GaAs (gallium arsenide), substitutional Mn on the Ga site (MnGa), charge -1, spin 5/2, about Td symmetry, nucleus: As with 3 Ga at 2.42 Å and 1 Mn at 2.51 Å, 2.51 Å from the atom with the most spin, mean of 4 alike by DFT-HSE06 => C_Q(⁷⁵As) -96.2 MHz, EFG asymmetry parameter η 0.00, spin-up minus spin-down electron count in the atom's Voronoi cell 0.006 electrons, p-orbital spin population in the atom's PAW sphere -0.018 electrons, d contribution to the site's PAW-sphere spin magnetisation 0.005 electrons